3C-silicon carbide [F$\bar{4}$3m], substitutional Au impurity at the Si site (AuSi), 3C polytype, charge +2, spin 1/2, about C3v symmetry, nucleus: C with 4 Si at 1.88 to 1.89 Å, 6.38 Å from the atom with the most spin, mean of 3 alike
functional: HSE06 hybrid DFT
carbon-13 contact hyperfine coupling: 7.21 MHz
dipolar part of the ¹³C hyperfine interaction, (A∥ − A$_{iso}$)/2: 1.97 MHz
net spin within the atom's Voronoi cell: 0.018 electrons
s contribution to the site's PAW-sphere spin magnetisation: 0.001 electrons
integrated p spin density inside the atomic PAW sphere: 0.010 electrons

cubic diamond (carbon), substitutional Ag atom (AgC), charge +2, spin 1/2, about C3v symmetry, nucleus: C with 3 C at 1.47 to 1.50 Å and 1 Ag at 1.90 Å, 3.16 Å from the atom with the most spin, mean of 3 alike
functional: r2SCAN on HSE06 geometries
remark: in a test radical the isotropic part was over 25% off the all-electron value
carbon-13 contact hyperfine coupling: 7.20 MHz
dipolar part of the ¹³C hyperfine interaction, (A∥ − A$_{iso}$)/2: 4.92 MHz